First-principles data

crystal; space group; method; remark; result
chalcopyrite ZnSiSb2; -; HISS; -; hole mass (harmonic mean over directions) 0.177 m_e
LaLuNb2S8; I-4; r²SCAN; -; "hole mass (harmonic mean over directions) 0.961 m_e; highest zone-centre vibration of the computed cell 419.0 cm⁻¹"
AlGeO3; P-31m; GGA-PBEsol; -; "hole mass (harmonic mean over directions) 0.644 m_e; shear modulus (Hill average) 70.95 GPa; Young's modulus (Hill average) 181.3 GPa; elastic constant C11 310.3 GPa; elastic constant C12 86.83 GPa"
BaGa2B2O7; R32; GGA-PBEsol; doubtful; hole mass (harmonic mean over directions) 8.292 m_e
MgCdZnSe2S; C2; GGA-PBEsol; -; "hole mass (harmonic mean over directions) 0.340 m_e; shear modulus (Hill average) 18.98 GPa; Young's modulus (Hill average) 51.28 GPa; highest zone-centre vibration of the computed cell 338.6 cm⁻¹; energy of mixing from MgCdZnS3 and MgCdZnSe3 in the Imm2 structure 6.866 meV/atom; Poisson's ratio (Hill average) 0.351"
In3BP4; Pmm2; MGGAC; -; hole mass (harmonic mean over directions) 0.241 m_e
LaFI2; P63/mmc; LDA; -; hole mass (harmonic mean over directions) 0.736 m_e
Mg4STe3; R3m; r²SCAN; -; hole mass (harmonic mean over directions) 0.526 m_e